DFT results

Within MACE-MPA-0 (machine-learned potential), MgZnO2 in P3m1 is found to have an E_form of -2.17 eV per atom.

Within SevenNet-l3i5 (machine-learned potential), Cs2PbCdBr6 in Pmm2 (remark: without LO-TO splitting) is found to have a highest phonon wavenumber at q = 0 (without LO–TO splitting) of 149 1/cm.

Within HSE03, Cs₄CdNi₃F₁₂ in R3̄m is found to have a computed energy gap of 5.45 eV.

HfOS in P213 was studied in PBEsol, where its effective mass of electrons equals 0.87 m_e.

InGaSeS in P3m1 (at 3 GPa) was studied in PET-OMat-S+D3(BJ) (machine-learned potential), where its V/N equals 23.5 Å³ per atom.

silver aluminium oxide (AgAlO₂) in P6₃/mmc (pressure: 8 GPa) was studied in optB88-vdW, where its computed energy gap equals 1.60 eV. In the lab, AgAlO2 (β, cristobalite type) at ambient pressure shows a band gap of 2.95 eV.

Within PBE, BaSrReSnO₆ in P3m1 is found to have a computed energy gap of 0.00 eV.

Sr₅Ge₃H in I4/mcm was studied in r2SCAN (remark: doubtful), where its mean density of states in a window of roughly ±0.4 eV centred on EF equals 0.470 states/eV per atom.

Within r2SCAN, a two-dimensional (2D) nanosheet of MoSSe is found to have a computed energy gap of 1.63 eV.

Mg₂CuZnS₄ in P4mm was studied in PBEsol, where its density equals 3.930 g/cc, its avg. NN distance rNN equals 2.457 angstrom, its lattice parameter along the a axis equals 3.579 angstrom, its length of lattice vector c equals 10.09 angstrom and its average nearest-neighbor distance at the 6-coordinate Cu site equals 2.496 angstrom.

Within r2SCAN, SnSi₇ in Pm ((100)-plane biaxial strain: +1.5%) is found to have a V/N of 22.3 Å³ per atom.

BaSrFeBiSe₆ in F4̄3m was studied in PBE, where its density equals 5.585 g/cc, its avg. NN distance rNN equals 2.728 angstrom, its lattice parameter along the a axis equals 10.46 angstrom and its average nearest-neighbor distance at the 6-coordinate Fe site equals 2.440 angstrom.

MgTi₂O₄ in Fd3̄m (pressure: 5 GPa) was studied in SCAN, where its V/N equals 10.5 Å³ per atom.

A two-dimensional (2D) nanosheet of PbZrBr₆ (biaxial strain ε∥ = -3%) was studied in PBEsol, where its VBM depth below vacuum equals 6.79 eV.

Ti₂Sn₃O₁₀ in P4₂/mnm was studied in rigid-ion Morse (force field), where its V/N equals 11.3 Å³ per atom.

Sr₂BN₂I in R3̄m was studied in PET-OMAD-S (machine-learned potential), where its incompressibility equals 43 GPa.